Calculated properties

AM05 predicts that Rh<sub>3</sub>Co<sub>2</sub> in Cmmm (remark: doubtful: it includes the strain energy of another functional's geometry) has a heat of formation of 0.09 eV per atom.
DFT-r2SCAN gives TaPd<sub>8</sub> in I4/mmm an a of 8.292 Å, a lattice parameter c of 3.934 Å, a mass density of 12.67 g/cm³ and a mean NN distance of 2.720 Å.